Computed values

crystal & system & functional & remark & ΔE_seg (bulk Rh substitutional reference, negative = exothermic segregation) [eV] \\
\hline
Cr at the Σ5 (310)[001] symmetric tilt grain boundary in fcc Rh & substituting for Rh 2.9 Å from the boundary plane, one solute atom per 0.91 nm² & r2SCAN & this method missed its lab check & 0.05 \\